At the PBEsol+DMFT level, Mg2TiAu3 [No. 123] shows a largest lasting magnetic moment of any d shell in the paramagnetic regime of 0.648 μ_B, a largest equal-time local magnetic moment of any d shell of 1.752 μ_B and a QP mass enhancement of 1.517.